Calculated properties

HSE06 on r2SCAN+rVV10 geometries gives a bilayer of GaSe-type Ga2SSe (S-Ga-Ga-Se from the bottom) on HfS2 in AbC AccA stacking (sites lettered from the bottom, anions in capitals, strained to a common lattice) (remark: not checked against measurements) a valence-band maximum (VBM) energy referenced to the upper vacuum level, at a fraction 0.17 of the path from Γ to K of -6.379 eV, a layer-projected weight of the valence band maximum (VBM) on layer 1 from the bottom of 11 %, a layer-projected weight of the valence band maximum (VBM) on layer 2 from the bottom of 89 %, an EC(M) − E_vac,top of -4.716 eV, a projected weight of the lowest-energy conduction band state on layer 1 from the bottom of 100 % and a projected weight of the lowest-energy conduction band state on layer 2 from the bottom of 0.00 %. DFT-LDA predicts that a parallel GaSe-type AlS/PtS₂ heterobilayer (AlS on top) in AbC/BccB stacking (sites lettered from the bottom, anions in capitals, strained to a common lattice) (remark: not checked against measurements) has an absolute VBM position (referenced to the vacuum above) of -6.046 eV and an E_CBM w.r.t. the vacuum above the top surface of -4.584 eV. rev-vdW-DF2 with spin-orbit coupling gives a bilayer of α-In2Se3-type In2Te3 (fourfold side down) in AbBcA CaAbC stacking (sites lettered from the bottom, anions in capitals) (remark: not checked against measurements; rough, as the gap is nearly or fully closed; a layer's own planes slip at some shifts, so it may keep its form only by symmetry) a VBM at Γ relative to the vacuum level above of -5.473 eV, a layer-projected weight of the valence band maximum (VBM) on layer 1 from the bottom of 73 %, a layer-projected weight of the valence band maximum (VBM) on layer 2 from the bottom of 27 %, a CBM with respect to the top-surface vacuum level (at 0.95 of the distance from Γ to M) of -5.479 eV, a projected weight of the lowest-energy conduction band state on layer 1 from the bottom of 85 % and a projected weight of the lowest-energy conduction band state on layer 2 from the bottom of 15 %. PBEsol with spin-orbit coupling predicts that 1L-Al₂O₃ (α-In₂Se₃ type) (relaxed from a polar start, fourfold metal below and sixfold above) (remark: not checked against measurements; another form is lower than the polar one) has a K-point valence band edge referenced to the upper vacuum level of -8.700 eV and a CBM energy at the Γ point referenced to the top-surface vacuum level of -6.254 eV. r2SCAN+rVV10 gives 1L-PtS₂ on polar 1L-Ga₂Te₃ (α-In₂Se₃ type) (2×2 on √3×√3 cells, rotated by 30°, the polar layer strained to fit, the polar layer's dipole away from PtS2, which lies on its sixfold side) (remark: not checked against measurements) a valence band maximum relative to the vacuum above (at 0.47 of the way from Γ to K in the supercell's folded zone) of -5.510 eV, a layer-projected weight of the valence band maximum (VBM) on layer 1 from the bottom of 100 %, a layer-projected weight of the valence band maximum (VBM) on layer 2 from the bottom of 0.00 %, a conduction-band minimum referenced to the vacuum level above the slab, at M (folded supercell BZ) of -5.165 eV, a projected weight of the lowest-energy conduction band state on layer 1 from the bottom of 91 % and a projected weight of the lowest-energy conduction band state on layer 2 from the bottom of 9 %. optB86b-vdW gives the AbA–BcB stacking of bilayer WSSe with its Se-W-S sheets in Se-to-Se contact (under a vertical pressure of 8 GPa, sites lettered from the bottom, anions in capitals) (remark: not checked against measurements) an absolute VBM position (referenced to the vacuum above) of -5.577 eV and an E_CBM w.r.t. the vacuum above the top surface of -4.445 eV. HSE06 on r2SCAN+rVV10 geometries predicts that the SnS-type monolayer Sn₂SSe with Sn and S in the upper half and Sn and Se in the lower half (relaxed from a polar start) (remark: not checked against measurements) has a minus the ionisation energy measured to the vacuum above, at 0.78 of the way from Γ to X of -4.870 eV and a conduction band minimum at 0.85 of the way along Γ–Y relative to the top vacuum level of -3.055 eV. r2SCAN+rVV10 gives a HfSSe/GaSe van der Waals bilayer in AbbA BaC stacking, upper HfSSe layer with S facing GaSe, Se facing vacuum and Hf in between (sites lettered from the bottom, anions in capitals, strained to a common lattice) (remark: not checked against measurements) a valence-band maximum (VBM) energy referenced to the upper vacuum level, at a fraction 0.17 of the path from Γ to K of -6.098 eV, a layer-projected weight of the valence band maximum (VBM) on layer 1 from the bottom of 88 %, a layer-projected weight of the valence band maximum (VBM) on layer 2 from the bottom of 12 %, an EC(M) − E_vac,top of -5.006 eV, a projected weight of the lowest-energy conduction band state on layer 1 from the bottom of 1 % and a projected weight of the lowest-energy conduction band state on layer 2 from the bottom of 99 %. DFT-LDA predicts that the AbbA CbbC-stacked GaSe-type In₂SSe bilayer, upper layer S-In-In-Se and lower layer Se-In-In-S from the bottom (sites lettered from the bottom, anions in capitals) (remark: not checked against measurements) has an absolute VBM position (referenced to the vacuum above) of -5.891 eV and an E_CBM w.r.t. the vacuum above the top surface of -4.694 eV. r2SCAN+rVV10 predicts that a bilayer of ZrSSe (S-Zr-Se from the bottom) on ZrSSe (Se-Zr-S from the bottom) in AcB CbA stacking (sites lettered from the bottom, anions in capitals) (remark: not checked against measurements) has a VBM at Γ relative to the vacuum level above of -6.244 eV, a layer-projected weight of the valence band maximum (VBM) on layer 1 from the bottom of 50 %, a layer-projected weight of the valence band maximum (VBM) on layer 2 from the bottom of 50 %, an EC(M) − E_vac,top of -5.359 eV, a projected weight of the lowest-energy conduction band state on layer 1 from the bottom of 50 % and a projected weight of the lowest-energy conduction band state on layer 2 from the bottom of 50 %. rev-vdW-DF2 predicts that a bilayer of GaSe-type GaInS2 (S-In-Ga-S from the bottom) on ZrS2 in AbC AccA stacking (sites lettered from the bottom, anions in capitals, strained to a common lattice) (remark: not checked against measurements) has an absolute VBM position (referenced to the vacuum above) of -6.217 eV and an E_CBM w.r.t. the vacuum above the top surface of -5.087 eV.